{"compound": "CpIr(C2H4)2/SiH₂I₂ thermal ALD process for IrSi on Si-terminated IrSi(011) (b < a < c)", "system": "doses: 10 Pa for 2 s then 100 Pa for 10 s, with 5 s purges", "method": "a mean-field microkinetic model on r²SCAN+rVV10//rev-vdW-DF2 (worse than guessing on published processes)", "remark": "this model missed its lab check; growth from the precursor alone may be false; the model has no sink for the precursor's carbon, so any that stays limits growth; some by-products' volatility is assumed; no growth of IrSi, with solid SiC favoured; that may be false, as this functional puts deposition too far uphill", "net Ir growth per cycle (200 °C) [atoms/nm²]": 0.00, "net Si growth per cycle (200 °C) [atoms/nm²]": 0.00, "net Ir growth per cycle (300 °C) [atoms/nm²]": 0.00, "net Si growth per cycle (300 °C) [atoms/nm²]": 0.00}
{"compound": "cassiterite (SnO₂)", "system": "N_{O} defect, charge -1, no free-carrier scattering, 1e20 defects/cm³, averaged over directions", "method": "r²SCAN + T-matrix and Boltzmann transport", "remark": "this method missed its lab check on dopants that give free carriers; the defect's scattering is probably a little low", "reduction of the lattice thermal conductivity at 300 K [%]": 5.5, "added thermal resistivity at 300 K [m K/kW]": 1.2}
{"compound": "β-Si3N4(0001) with 6.0 NH2 and 6.0 NH per nm²", "system": "band of the antisymmetric N-H stretch of weakly hydrogen-bonded NH2 bonded to Si (one mode per cell) at the reacting site after the step N-H* + SiMe3Cl → N-SiMe3* + HCl, 1.5 nm² cell", "method": "r²SCAN+rVV10", "remark": "such values missed their lab check in r2SCAN+rVV10; the product may have lower forms; rough for a hydrogen-bonded group", "anharmonic wavenumber (Morse estimate) [cm-1]": 3460}
{"compound": "tetragonal-phase HfO₂ with space group P42/nmc", "system": "clamped to the polar phase's (011) plane at 0% biaxial strain, in its own lowest orientation", "method": "DFT (LDA)", "remark": "not checked against measurements", "mean optical permittivity": 5.19}
{"compound": "vapor-phase conversion of TaF₅ and SiCl₄ into TaClF₄ and SiCl₃F by exchange of ligands", "method": "ωB97X-D3(BJ)", "Ta-F distance (reacting bond in the first reactant) [Å]": 1.85, "Ta-F Mayer bond order (reacting bond in the first reactant)": 1.07, "Hirshfeld charge on the Ta in the first reactant [e]": 1.04, "Si-Cl distance (reacting bond in the second reactant) [Å]": 2.02, "Si-Cl Mayer bond order (reacting bond in the second reactant)": 1.25, "Hirshfeld charge on the Si in the second reactant [e]": 0.34}
{"compound": "Si₄₄N₆₂H₂₆ model of a-SiN:H with 20% hydrogen content", "system": "reaction Si-H + HF → Si-F + H2 of one molecule with one Si-H bond, at one 1.48 Å bond picked for a low transition state, with the attacked Si bonded to H at 1.48, N at 1.69, N at 1.72 and N at 1.78 Å, and the leaving H to 1 Si", "method": "r²SCAN+rVV10", "remark": "not checked against measurements; the glass is a bond-switching model", "energy of the molecule beside the bond before it reacts (relative to the free gas and the empty glass) [eV]": -0.87}
{"compound": "polar orthorhombic HfO₂ (space group Pca2_1) with 6.25% of the cations replaced by Al and 6.25% by V", "system": "stress-free, one quasi-random Hf28Al2V2O64 cell, single domain, axis 1 the long one and 3 along the polarization as counted from fluorite", "method": "DFT-r2SCAN", "remark": "not checked against measurements", "elastic constant C44 [GPa]": 81, "elastic constant C55 [GPa]": 26, "elastic constant C66 [GPa]": 76}
{"compound": "O-covered Ir(111) (0.25 ML, fcc sites, 2×2)", "system": "C atom (bonded to 3 H and C; 2.7 Å above the adsorbate-free surface's top heavy atom) of intact adsorbed Ru(EtCp)2, coverage 0.98 per nm²", "method": "r²SCAN ΔSCF on r²SCAN+rVV10 geometries", "remark": "not checked against measurements; partly dissociated, with a bond stretched by over 18%", "initial-state part of the C 1s shift (relative to C bonded to 3 H and C in gaseous Ru(EtCp)2, after adding the adsorbate-free surface's work function) [eV]": 1.43}
{"compound": "a-InGaZnO (In:Ga:Zn = 5:1:6)", "system": "In atom (bonded to 7 O; 3.90 Å from the defect) at an O vacancy (charge 0; the missing O was bonded to 1 In and 3 Zn; nearest metals In at 1.5 Å, Zn at 1.5 Å, Zn at 2.4 Å, Zn at 2.9 Å and In at 3.5 Å)", "method": "DFT-r2SCAN", "remark": "such values missed their lab check, which had only other elements; a learned potential made the glass; it may ionize in a larger cell", "quadrupole coupling C_Q of ¹¹⁵In [MHz]": 176, "field-gradient asymmetry η": 0.84}
{"compound": "hydroxylated monoclinic ZrO₂(1̄11) (4.5 bridging OH per nm²) with adsorbed H₂S", "system": "coverage 0.75 per nm², intact", "method": "r²SCAN+rVV10", "remark": "not checked against measurements; at best metastable, as a reacted form is lower in r2SCAN+rVV10", "adsorption energy (negative if bound) [eV]": -0.72}
{"compound": "amorphous InGaZnO₄ (a-InGaZnO₄)", "system": "O atom (bonded to 3 Ga; 2.94 Å from the defect) at an O vacancy (charge +2; the missing O was bonded to 2 Ga and 1 Zn; nearest metals Ga at 2.3 Å, Zn at 2.6 Å, Ga at 3.0 Å, Ga at 3.4 Å and Zn at 3.4 Å)", "method": "DFT-r2SCAN", "remark": "not checked against measurements; a learned potential made the glass; without the cell's charged background, about 0.2 eV higher per unit of positive charge; with the core hole its sign may differ", "initial-state O 1s binding-energy shift (relative to its element's mean in the defect-free film) [eV]": 0.56, "initial-state O 1s binding-energy shift (relative to the same atom without the defect) [eV]": 0.42}
{"compound": "SiHOCH(CH2N(CH3)2)(CH3) adsorbed on Ni/Si-terminated NiSi(010) (axes b < a < c)", "method": "rev-vdW-DF2", "shortest bond from adsorbate N to surface Si [Å]": 2.14, "shortest bond from adsorbate Si to surface Si [Å]": 2.35, "C-C bond length within the adsorbate [Å]": 1.52, "longest C-N bond length within the adsorbate [Å]": 1.51, "C-O bond length within the adsorbate [Å]": 1.42, "O-Si bond length within the adsorbate [Å]": 1.69}
{"compound": "zinc-blende InP", "space_group": "F-43m", "system": "Ga on In's site, neutral, 1e20 defects/cm³, 300 K, relaxation-time approximation", "method": "PBEsol (partly with r²SCAN force constants) + T-matrix and Boltzmann transport", "remark": "the same calculation in r2SCAN missed its lab check", "phonon frequency (below which 50% of the heat is carried) [THz]": 1.3, "phonon mean free path (below which 50% of the heat is carried) [nm]": 530}
{"compound": "vapor-phase conversion of MoI₄ and BH₃ into MoHI₃ and BH₂I by exchange of ligands", "method": "collision-limit rate theory on PW6B95-D3(BJ)//ωB97X-D3(BJ)", "remark": "not checked against measurements; no saddle was found, and the real rate may be far lower", "log10 of an upper bound on the rate constant in cm³ molecule⁻¹ s⁻¹ (100 °C, high-pressure limit)": -16.2, "log10 of an upper bound on the rate constant in cm³ molecule⁻¹ s⁻¹ (200 °C, high-pressure limit)": -14.3, "log10 of an upper bound on the rate constant in cm³ molecule⁻¹ s⁻¹ (300 °C, high-pressure limit)": -12.9, "log10 of an upper bound on the rate constant in cm³ molecule⁻¹ s⁻¹ (400 °C, high-pressure limit)": -12.0}
{"compound": "Si-Si bond cleavage in SiH₂(OH)-SiH(SiH₃)₂ (a cluster model of silicon) by HF in aqueous solution", "system": "3 further explicit waters, etchant at 1 mol/L, associative path", "method": "PBE0-D3(BJ)/SMD//B3LYP-D4", "remark": "this method missed its lab check; the change with temperature is unreliable", "log10 of the Eyring rate per bond in s⁻¹ (80 °C, 1 mol/L of etchant)": 0.9}
{"compound": "CuCl2(001)", "system": "reaction Cu* + 2 Cl* + HI(g) → Cu vacancy + CuClI(g) + HCl(g) at a top Cu atom (originally bonded to 4 Cl), 1.67 nm² cell", "method": "HSE06-D3(BJ)//r²SCAN+rVV10", "remark": "r2SCAN+rVV10 missed its lab check on which materials etch; a lower magnetic state may exist; its electronic state is in doubt", "overall reaction energy per atom removed [eV]": 3.29}
{"compound": "amorphous Al₂O₃ on an amorphous InGaZnO₄ substrate", "system": "O vacancy with added N (charge +1; 0.1 Å into the amorphous InGaZnO4 from the interface; nearest its centre are N at 0.0 Å, O at 1.5 Å and Al at 1.9 Å) in a stack", "method": "PBEsol on HSE06 geometries", "remark": "atoms' shifts narrowly missed their lab check; one small model of the interface; includes a wider rearrangement of the stack", "initial-state O 1s binding-energy shift caused by the defect (one atom 2.7 Å from the defect's centre, the lower in value of 2 sorts there) [eV]": 0.10, "initial-state O 1s binding-energy shift caused by the defect (mean over 2 atoms 2.7 Å from the defect's centre, the higher in value of 2 sorts there) [eV]": 0.48, "initial-state O 1s binding-energy shift caused by the defect (one atom 2.9 Å from the defect's centre) [eV]": 0.09, "initial-state O 1s binding-energy shift caused by the defect (one atom 3.1 Å from the defect's centre) [eV]": 0.12, "initial-state O 1s binding-energy shift caused by the defect (mean over 2 atoms 3.2 Å from the defect's centre) [eV]": 0.19, "initial-state O 1s binding-energy shift caused by the defect (one atom 3.3 Å from the defect's centre) [eV]": 0.42}
{"compound": "cubic diamond (C)", "system": "Hᵢ-Si_{C} complex, charge -1, C3v symmetry, local vibrational mode: the highest of 2, mainly a stretch of Si-H", "method": "DFT-r2SCAN", "isotope shift of the harmonic wavenumber (D in place of the defect's H) [cm-1]": -780.0, "harmonic H/D wavenumber ratio (D in place of the defect's H)": 1.395}
{"compound": "p(2×1)-O/Mo(110) (0.5 ML, threefold hollow)", "system": "F atom (bonded to Si; F-Si 1.57 Å; one of 2 alike) of intact adsorbed SiF4, coverage 0.89 per nm²", "method": "r²SCAN ΔSCF on r²SCAN+rVV10 geometries", "remark": "not checked against measurements; partly dissociated, with a bond stretched by over 18%; at best metastable, as a reacted form is lower", "core-level F 1s binding-energy shift (relative to F bonded to Si in gaseous SiF4, after adding the adsorbate-free surface's work function) [eV]": -3.30, "initial-state part of the F 1s shift (relative to F bonded to Si in gaseous SiF4, after adding the adsorbate-free surface's work function) [eV]": -1.32, "final-state (screening) part of the F 1s shift (relative to F bonded to Si in gaseous SiF4, after adding the adsorbate-free surface's work function) [eV]": -1.98}
{"compound": "the sublimation 1/2 Al2(C6H12NO)2(Me)4(s) → AlC8H18NO(g) (C6H12NO has SMILES CC([O-])=NC(C)(C)C)", "system": "molecular crystal, space group C2", "method": "rev-vdW-DF2", "remark": "this method missed its lab check on differences between like compounds; this functional's sublimation energies depend on the pseudopotentials", "static sublimation energy (no vibrations) [kJ/mol]": 101.4, "sublimation enthalpy at 298 K [kJ/mol]": 96.4}
{"compound": "α-cristobalite SiO2(101) with 4.9 single silanols per nm²", "system": "etch step (*O)3Si(CH3) + O(g) → (*O)3Si(CH2•) + OH(g) (O• taking H), 1.63 nm² cell", "method": "r²SCAN+rVV10", "remark": "not checked against measurements", "adsorption energy before reaction (negative if bound) [eV]": -0.27, "reaction energy (from the separated reactants to the separated products) [eV]": -0.15, "reaction energy (from the separated reactants to the adsorbed products, before desorption) [eV]": -0.69, "desorption energy of the gaseous product [eV]": 0.53}
{"compound": "pair of neutral Ar and Ru atoms in vacuum", "system": "lowest electronic state found, spin-unrestricted", "method": "scalar-relativistic r²SCAN", "net number of unpaired spins (0.25 Å apart)": 2, "net number of unpaired spins (0.3 Å apart)": 4, "net number of unpaired spins (0.4 Å apart)": 2, "net number of unpaired spins (0.45 Å apart)": 0.00, "net number of unpaired spins (0.5 Å apart)": 0.00, "net number of unpaired spins (0.6 Å apart)": 0.00}
{"compound": "TiO₂/SnO₂ superlattice (rutile phase, (001) stacking)", "system": "1 and 3 cation planes in turn, stress-free", "method": "HSE06 on r²SCAN+rVV10 geometries", "remark": "not checked against measurements", "energy relative to 0.25 rutile TiO2 + 0.75 rutile SnO2 [meV per formula unit]": 68.2}
{"compound": "zinc-blende SiC", "system": "Alᵢ defect, charge +3", "method": "DFT-r2SCAN", "on-site force constant of Al (in any direction) [eV/Å²]": 31.2}